ZnPbAs2 [I-42d] by PET-OMat-S (machine-learned potential) -> average volume per atom 27.7 Å^3/atom
Rh$_3$AsP [I2$_1$2$_1$2$_1$, no. 24], +0.8% biaxial strain in the (100) plane by HISS -> computed bandgap 0.00 eV